{"compound": "Ta3SiTe6", "space_group": "#62", "method": "r²SCAN+rVV10", "modulus of rigidity [GPa]": 27, "E-modulus [GPa]": 66}
{"compound": "Sc4GaTe", "space_group": "Pnma", "method": "r²SCAN+rVV10", "modulus of rigidity [GPa]": 44, "E-modulus [GPa]": 110}
{"compound": "NdBrF2", "space_group": "#11", "method": "r²SCAN+rVV10", "modulus of rigidity [GPa]": 27, "E-modulus [GPa]": 71}
{"compound": "hafnium titanium nitride (HfTi4N6)", "space_group": "#63", "method": "LDA", "modulus of rigidity [GPa]": 178, "E-modulus [GPa]": 442}
{"compound": "Th-Ir compound ThIr3", "space_group": "#166", "method": "r2SCAN", "modulus of rigidity [GPa]": 65, "E-modulus [GPa]": 178}
{"compound": "Ca-Ni-Al compound CaNi2Al", "space_group": "#194", "method": "r2SCAN", "modulus of rigidity [GPa]": 34, "E-modulus [GPa]": 87}
{"compound": "DyFeSi", "space_group": "P4/nmm", "method": "r2SCAN", "modulus of rigidity [GPa]": 49, "E-modulus [GPa]": 126}
{"compound": "Ta4SiC2", "space_group": "#63", "method": "r2SCAN", "modulus of rigidity [GPa]": 126, "E-modulus [GPa]": 326}
{"compound": "zinc beryllium selenide (ZnBe3Se4)", "space_group": "#121", "method": "r2SCAN", "modulus of rigidity [GPa]": 48, "E-modulus [GPa]": 119}
{"compound": "strontium titanium bismuth oxide (SrTi2Bi2O)", "space_group": "#123", "method": "PBEsol", "modulus of rigidity [GPa]": 15, "E-modulus [GPa]": 43}
{"compound": "Tb-Pt-In compound TbPt2In", "space_group": "#62", "method": "r2SCAN", "modulus of rigidity [GPa]": 35, "E-modulus [GPa]": 96}
{"compound": "aragonite CaCO3", "space_group": "Pnma", "observed": "shear modulus = 39 GPa (aragonite), Young's modulus = 92.6 GPa (aragonite)", "method": "r2SCAN", "modulus of rigidity [GPa]": 39, "E-modulus [GPa]": 99}